an As dangling bond (backed by one As, one Ga and one In) near the interface of Al2O3 on As-terminated In0.5Ga0.5As(001), 1.4 Å into the In0.5Ga0.5As from interface 2, the lower As-terminated (001) face of In0.5Ga0.5As against Al2O3, total charge 0, reaction: among the atoms of As-H + HCl, a step that breaks As-H, As-H and Ga-As and forms As-As and H-H by DFT-r2SCAN (remark: one path at one site in one model; a more direct path may be much lower; not checked against measurements) => saddle-point energy measured from the neutral passivated site and a gas-phase HCl molecule at infinite separation 0.94 eV